Calculated properties

| Formula | Space group | Theory | Result |
|---|---|---|---|
| Mg$_6$CoTe$_2$ | P-62m, No. 189 | r²SCAN | mean atomic volume 22.3 Å³ per atom |
| K$_4$MnF$_6$ | R-3c, No. 167 | r2SCAN+U | formation energy per atom -2.98 eV per atom |